r2SCAN meta-GGA run on TmAcSc2O6 in Pmc2_1, (010) facet (remark: 4f levels left out) finished: E_vac − E_VBM = 5.65 eV
HSE06 hybrid DFT run on sphalerite (zinc monosulfide) finished: calculated direct gap E_g^dir = 3.37 eV [experimental value: band gap = 3.6 eV (β, 0 K)]